DFT results

Q: What does HISS give for MgZrSe₂ (P6₃/mmc)?
A: The average electron effective mass is 0.53 m_e.

Task: estimate the HSE06+D3(BJ) result for Liᵢ (q = 0) in Sn₄S₄Se₃Te (Pm) (calculated in a cell of 24 atoms).
Answer: D(E) averaged from about 0.4 eV below to about 0.4 eV above E_F 0.147 states/eV per atom

Q: What does GGA-PBEsol give for V_In (q = 0) (site 7 of 7) in In₇PAs₄Sb₂ (R3m) (42-atom cell, chemical potentials of the pure elements) (remark: doubtful: it relaxed to a cell whose proportions differ from the given one's by over 8%)?
A: The formation energy is 3.79 eV.

Q: What does optB88-vdW give for the (11-20) facet of LaPtPdIn (P-6m2) (4.6 Å thick) (remark: doubtful: it includes the strain energy of another functional's geometry)?
A: The surface energy is 1.13 J/m2.

Q: What does HSE06 hybrid DFT give for Sb_Zr (6-fold site) in hexagonal ZrO (P-62m) (dopant: Sb, 11.1%)?
A: The D(E) averaged from about 0.4 eV below to about 0.4 eV above E_F is 0.135 states/eV per atom.

Task: estimate the r2SCAN+rVV10 result for LaY₅Al₄ (P4/mmm).
Answer: D(E) averaged from about 0.2 eV below to about 0.2 eV above E_F 0.579 states/eV per atom

Task: estimate the r2SCAN+rVV10 result for the (010) facet of PdNiSn₄ (P2₁/c) (3.5 Å thick) (remark: doubtful: it includes the strain energy of another functional's geometry).
Answer: surface energy 0.95 J/m2

Task: estimate the r2SCAN meta-GGA result for V_Cd (q = 0) in MgCdZn₂O₄ (I-42m) (32-atom cell, chemical potentials of the pure elements) (remark: doubtful: the cell, or its vacuum, may be too small for this result).
Answer: formation energy 4.89 eV

Task: estimate the v2-sregTM result for Al substituting for Si (site 2 of 2) in Mg2Si (P-62m) (1 in 18).
Answer: D(E) averaged from about 0.4 eV below to about 0.4 eV above E_F 0.229 states/eV per atom

Task: estimate the r2SCAN+D3(BJ) result for a neutral H vacancy in HgC4N2H4Br2 (C2/m) (26-atom cell).
Answer: total spin moment per cell 1 μB and largest atomic spin magnetic moment 0.315 μB

Task: estimate the GGA-PBEsol result for the (11-20) facet of ZrAuCu (P-6m2) (11.2 Å thick).
Answer: work function 4.41 eV

Task: estimate the r2SCAN+D4 result for In_Cd (site 1 of 3) in Cd₃ZnTe₄ (Pm) (1/12 substitution) (remark: doubtful).
Answer: substitutional energy 1.06 eV